- bare Co(0001), surface Co atom (bonded to 9 Co, and to N of the adsorbate; 0.1 Å above the adsorbate-free surface's top heavy atom) beside intact adsorbed aniline, coverage 1.19 per nm²: RPBE ΔSCF on r²SCAN+rVV10 geometries (remark: its lab check passed, but had no case like this; about the mean of a spin-split line) core-level Co 2p3/2 binding-energy shift (relative to the substrate's own line) -0.15 eV